Calculated properties

At the r²SCAN+rVV10 level, strontium calcium cadmium antimonide (Sr4Ca2Cd3Sb6) in #6 shows a formation energy from the elements of -0.98 eV/atom.
According to HSE06, radium lead germanide (RaPbGe) in #62 has a theoretical bandgap energy of 0.59 eV.
At the HSE06+D3 level, SnONH in #62 shows a formation energy from the elements of -0.79 eV/atom.
According to r²SCAN+rVV10, from the Fermi surface, NaCl-type indium(II) telluride has a mean plasma frequency of 6.77 eV.